| compound | symmetry | theory | result |
|---|---|---|---|
| monoclinic Ge1 Hf1 O8 Ti2 | C2/m | LDA | calculated band gap E_g 1.74 eV |
| tetragonal Co1 La1 Sn5 | P4/mmm | PBEsol | formation energy -0.38 eV per atom |